formula  symmetry  system  method  remark  result
Au1 Br1 Ga1 I3  #1  2D sheet, 1 layer  TASK  doubtful  E_vac − E_CBM 3.37 eV
Ga3 La1  #12  Sn substitutional on Ga (SnGa) (site 3 of 3), 1 in 24  DFT-r2SCAN  -  density of states N(E) averaged over approximately E_F ± 0.4 eV 0.296 states/eV per atom
WMoS2Se2  P2/m  sheet, 3 layers  HSE06+D3  -  mean nearest-neighbour (NN) spacing 2.428 Å; thickness t measured between outermost atomic centres 16.10 Å; average layer-to-layer distance 6.441 Å
B1 Cu1 S1 Se1  #24  Ga substitutional on B (GaB), 1 in 10  DFT (LDA)  doubtful: it includes the strain energy of another functional's geometry  substitution energy -0.55 eV